Ru₂RhAl₃ (space group P4/mmm, tetragonal), Mn_Rh, 1-in-4 replacement | AM05 (remark: doubtful: it includes the strain energy of another functional's geometry) | energy of substitution: 1.90 eV
YPdZnGe₂ (space group I4̄m2, tetragonal), Sb_Ge, 1-in-10 replacement | SevenNet-l3i5 (machine-learned potential) | energy of substitution: 0.39 eV